DFT results

crystal, case, functional, remark, result
amorphous Ga2O3, "O atom (bonded to 3 Ga; 2.81 Å from the defect) at an O vacancy holding two H (charge 0; as two H on metals; the missing O was bonded to 3 Ga; nearest metals Ga at 1.7 Å, Ga at 2.1 Å, Ga at 2.9 Å, Ga at 3.2 Å and Ga at 3.5 Å)", DFT-r2SCAN, such values missed their lab check; a learned potential made the glass, ¹⁷O C_Q 5.95 MHz; EFG asymmetry parameter η 0.33
amorphous In-Zn oxide (In:Zn = 1:1), "Zn atom (bonded to 4 O; 3.33 Å from the defect) at an O vacancy holding two H (charge +2; as one H on metal and a hydroxyl; the missing O was bonded to 3 In and 1 Zn; nearest metals Zn at 1.8 Å, In at 2.2 Å, In at 2.3 Å, In at 2.8 Å and In at 3.0 Å)", LAK on r2SCAN geometries, "such values missed their lab check; a learned potential made the glass; the sign means little, as η is near 1", ⁶⁷Zn quadrupole coupling C_Q (eQV_zz/h) -17.3 MHz